Within r2SCAN meta-GGA, orthorhombic BiAlK (Immm, orthorhombic) is found to have a net spin moment of 0.00 μB per atom. trigonal Bi<sub>3</sub>AlInCu<sub>3</sub> (P3m1, trigonal) was studied in r2SCAN+rVV10, where its net spin moment equals 0.00 μB per atom.